Sc2RuPt (P4/mmm) was studied in r²SCAN, where its lightness (L*) equals 72, its colour parameter a* equals 6, its b* value equals 5 and its C* equals 8. NbWMn4 (P-3m1) was studied in r²SCAN, where its 4d orbital population per Nb atom (occupied states) equals 4.4, its occupied Nb 4d band center relative to the Fermi level equals -2.11 eV, its 5d orbital population per W atom (occupied states) equals 5.1, its occupied W 5d band center relative to the Fermi level equals -2.33 eV, its 3d orbital population per Mn atom (occupied states) equals 5.7 and its occupied Mn 3d band center relative to the Fermi level equals -2.87 eV.